Computed values

the study of a defect (r2SCAN, against HSE06's band edges) run on orthorhombic BiTaO4, Zn-for-Bi substitution (Zn_Bi) finished: defect formation energy at mid-gap under the most favorable growth conditions = 1.05 eV
r2SCAN+rVV10 run on rhombohedral cesium bismuth telluride CsBiTe2 (R-3m) finished: net magnetization = 0.0 μB per atom
r2SCAN meta-GGA run on tetragonal thulium platinum copper silicide TmPtCuSi2 (P4/nmm) finished: elastic shear modulus = 56 GPa, modulus of elasticity = 150 GPa
r2SCAN+rVV10 run on monoclinic scandium hafnium nitride ScHf5N5 (C2/m) finished: B_0 = 245 GPa
r2SCAN meta-GGA run on tetragonal intermetallic ScIrAl5(112) (P4/mmm) finished: work function Φ = 4.6 eV
HSE06 hybrid DFT run on tetragonal calcium lanthanum selenide CaLa2Se4 (I-42d) finished: computed E_gap = 2.6 eV
HSE06+D3 run on tetragonal cadmium arsenide CdAs2 (I4122) finished: enthalpy of formation = -0.1 eV atom⁻¹ [measured: formation enthalpy -18 kJ/mol]
a search for hops corrected in HSE06 (with a learned potential, which alone relaxed some or all structures) run on cubic O3 Si1 Sr1 (Pm-3m), ion: O, by: vacancy, directions: 3 (remark: here with no correction for the supercell's size) finished: activation energy for oxygen migration in all three dimensions by the vacancy mechanism, calculated with HSE06 = 0.06 eV